a Ga vacancy near the Al2O3/Ga-terminated GaAs(001) interface (3.2 Å into the GaAs from interface 1, the upper cation-terminated (001) face of GaAs against Al2O3, site bonded to 4 As) was studied in HISS (remark: one site in one model; includes a wider rearrangement of the stack; the defect moves or rebonds away from this site; not converged with the cell's size; the same calculation in HSE06 missed its lab check), where its transition level above valence band of GaAs (+3/+1) equals 0.42 eV and its transition level above valence band of GaAs (+1/-3) equals 1.21 eV.
As vacancy close to the GaAs(110)/HfO2 interface (IF 1, upper (110) GaAs face against HfO2, depth 0.9 Å in GaAs, NN: 3 Ga, 1 Hf) was studied in r2SCAN (remark: one site in one model; one charge is only metastable; includes a wider rearrangement of the stack; not converged with the cell's size; the same calculation in HSE06 missed its lab check), where its transition level above valence band of GaAs (+3/+1) equals -0.49 eV and its transition level above valence band of GaAs (+2/+1) equals -1.02 eV.